formula	symmetry	system	method	remark	E_form [eV]
Al2 In4 P5 Sb1	#1	neutral antisite Al on the In sublattice (site 4 of 4), supercell size: 48 atoms, reference: pure elements	r2SCAN meta-GGA	-	-0.61
Al2 In1 N4 Sc1	#156	neutral Al vacancy (site 1 of 4), supercell size: 48 atoms, reference: pure elements	DFT (PBEsol)	doubtful: the cell, or its vacuum, may be too small for this result	8.15
S8 Ta1 V1 W2	#156	neutral W vacancy (site 1 of 2), supercell size: 36 atoms, reference: pure elements	r2SCAN+D3(BJ)	doubtful	5.96
Al1 Fe1 Mn2	#216	neutral antisite Mn on the Fe sublattice, supercell size: 32 atoms, reference: pure elements	DFT (PBEsol)	doubtful	0.04
Ag1 Cl6 Cr1 Rb2	#225	neutral antisite Ag on the Cr sublattice, supercell size: 40 atoms, reference: pure elements	PET-OMat-S (machine-learned potential)	-	2.78
Pb1 S2 Zn1	#156	neutral Pb vacancy (3-fold site), supercell size: 32 atoms, reference: pure elements	HSE06+D3(BJ)	doubtful: it includes the strain energy of another functional's geometry	3.87
Mg2 Sn1 Ti1	#123	neutral antisite Ti on the Mg sublattice, supercell size: 32 atoms, reference: pure elements	r2SCAN+SOC	doubtful: it includes the strain energy of another functional's geometry	-0.06
S5 Te1 Zn6	#5	neutral S vacancy (site 3 of 3), supercell size: 36 atoms, reference: pure elements	optPBE-vdW	doubtful: it includes the strain energy of another functional's geometry	3.16
In8As7Sb	R3	neutral In vacancy (site 4 of 4), 32-atom cell, from the pure elements	r2SCAN meta-GGA	-	2.24
Ag7 Al1	#2	neutral Ag vacancy (site 4 of 4), in the silver-rich limit, using a cell of 24 atoms	DFT (PBEsol)	-	0.92
Mn1 Na2 O4 Si1	#7	neutral native Mn interstitial, supercell size: 32 atoms, reference: pure elements	DFT (PBEsol)	-	4.91
Cl6 Cs2 Li1 Rh1	#164	neutral interstitial O, supercell size: 30 atoms, reference: pure elements	r2SCAN meta-GGA	-	0.73